DFT results

Pt4FeNb [C2/m, #12]
functional: r2SCAN
absolute local spin moment on Nb including SOC: 0.20 μB
absolute local spin moment on Fe including SOC: 3.23 μB
net spin magnetic moment including spin–orbit interaction: 3.20 μB per formula unit

AlGaY2Ge [Pmmn, #59]
functional: r2SCAN
interband imaginary permittivity ε″ at 0.5 eV: 44
interband imaginary permittivity ε″ at 0.75 eV: 42
interband imaginary permittivity ε″ at 1 eV: 25
interband imaginary permittivity ε″ at 1.25 eV: 25
interband imaginary permittivity ε″ at 1.5 eV: 22
interband imaginary permittivity ε″ at 2 eV: 15

In2Fe3Y12 [I4/mmm, #139]
functional: r2SCAN
net spin moment: 0.00 μ_B/atom

SbSO4F3 [P212121, #19]
functional: r2SCAN+rVV10
per-atom electron population of the occupied Sb(5s) states: 0.7
occupied Sb 5s band center relative to the valence band maximum: -8.71 eV
per-atom electron population of the occupied Sb(5p) states: 1.0
occupied Sb 5p band center relative to the valence band maximum: -5.58 eV
per-atom electron population of the occupied S(3p) states: 1.3
occupied S 3p band center relative to the valence band maximum: -6.01 eV

GaAuMg [P-62m, #189]
functional: r2SCAN
remark: metallic, and in good metals electrons carry most of the heat
K/μ: 2.57
vl: 3.80 km s⁻¹
vt: 1.92 km s⁻¹
average sound velocity: 2.16 km s⁻¹
θ_Debye: 246 K
κL,min: 0.63 W/(m K)

LiVO2Cl2 [P21]
functional: r2SCAN
in-plane electron mass: 1.9 m_e
density of states effective mass for electrons: 4.6 m_e
effective density of states at the conduction band edge at room temperature: 2.5e+20 cm^-3
energy separation between the two lowest conduction bands: 0.01 eV
hole effective mass mh*: 1.4 m_e
effective hole mass in the layer plane: 0.98 m_e

GaTiRu2 [P4/mmm, #123]
functional: r2SCAN
incompressibility: 230 GPa

In6NiCa [P4/mmm, #123]
functional: r2SCAN
unscreened Drude plasma energy: 5.08 eV
lowest of the three principal unscreened plasma energies: 4.87 eV
lowest plasmon energy ħω_pl: 11.84 eV
−ε′/ε″ (633 nm): 0.06
αs (opaque sample): 34 %
visible light transmittance of a 10 nm film: 14 %

TaLi5O5 [C2/m, #12]
functional: r2SCAN
hole effective mass at 26° from the normal to the ab plane: 1.4 m_e
hole mass along the b-axis: 1.5 m_e
hole effective mass at 26° from the a axis: 12 m_e

TiNpAcO6 [P312, #149]
functional: r2SCAN+U
VBM offset between the two spin channels: 1.31 eV
CBM offset between the two spin channels: 0.66 eV

MgCuLi2F6 [P1, #1]
functional: r2SCAN shifted to the HSE06 gap
n(589 nm) at 63° from the a axis: 1.39
refractive index at 8° from [001] at a wavelength of 589 nm: 1.42
n(589 nm) at 28° from the a axis: 1.43

TaCu3Te3S [R3m, #160]
functional: r2SCAN+rVV10
effective mass of electrons: 1.00 m_e